ZnO, Os substitutional on Zn, charge +3, spin 1/2, about Cs symmetry, nucleus: Zn with 4 O at 1.95 to 2.08 Å, 3.43 Å from the atom with the most spin / HSE06 hybrid DFT (remark: the isotropic part lacks core polarization) / isotropic ⁶⁷Zn hyperfine coupling a: 6.48 MHz / axial ⁶⁷Zn hyperfine coupling b (A∥ = a + 2b): 0.80 MHz